compound  space group  system  functional  remark  calculated smallest valence-to-conduction band gap at the same k-point [eV]
Sn4Se3Te  R-3m, no. 166  +1.5% (0001) biaxial strain  GAM  doubtful: the gap is so narrow that the bands may be crossed or inverted  0.130
Sr3S2Se  P-3m1, no. 164  -  HISS+SOC  -  4.026
Na3LiSr2O4  Cm, no. 8  -2% (100) biaxial strain  r²SCAN+D3(BJ)-ATM  -  3.527
Cs4SeTe  P4/mmm, no. 123  -  evGW@r²SCAN  -  3.744
Mg2SeTe  P3m1, no. 156  -1% (0001) biaxial strain  GW (G₀W₀@PBEsol)  -  2.995
Cl  P2_1/c, no. 14  pressure: 3 GPa  GW (G₀W₀@r²SCAN)  -  4.393
KMgRhCl6  P312, no. 149  -  DFT-HSE06  -  3.618
In2AlAsSb2  I-4m2  +4.5% biaxial strain in the (001) plane  DFT-HSE06  -  0.252
Mg2GeZn2O5  R3m, no. 160  using the Mg2CdZn2O5 cell parameters  DFT-HSE06  -  1.823
MgHgZn2S4  I-42m, no. 121  -  DFT-PBEsol  -  1.541
BeMg3S3Se  R3m, no. 160  -  revM06  -  5.290
K2NaH2F  Cm, no. 8  +2.4% biaxial strain in (001), no Poisson relaxation  DFT-HSE06  -  4.460
AlB3N4  Pm, no. 6  under uniaxial strain of -1.5% in the [001] direction, other dimensions fixed  rev-vdW-DF2  -  3.689
Cs5AgCl4  I4/mmm  +1.6% uniaxial strain along [001], other dimensions held  LMBJ  -  1.647
NaO2Cl  C2/c, no. 15  -  r²SCAN+D3(BJ)  -  2.910
SnSi2Ge3  P3m1, no. 156  -1% (0001) biaxial strain  DFT-HSE06  doubtful  0.361